| compound | case | theory | remark | O 1s binding energy shift in the initial-state approximation, relative to the O mean in the pristine film [eV] | initial-state chemical shift of the O 1s XPS binding energy from the same atom's defect-free value [eV] |
|---|---|---|---|---|---|
| InGaZnO4 in the amorphous phase | O atom (neighbours Zn at 1.86 Å (which has 3 O), Ga at 1.87 Å (4 O), Ga at 1.91 Å (4 O); 2.46 Å from the defect) at an O vacancy (charge 0; the missing O was bonded to 2 Ga and 2 Zn; nearest metals Ga at 1.4 Å, Zn at 1.6 Å, Zn at 2.3 Å, Ga at 2.4 Å and Zn at 3.5 Å) | r2SCAN meta-GGA | not checked against measurements; a learned potential made the glass; with the core hole its sign may differ | 0.87 | 0.63 |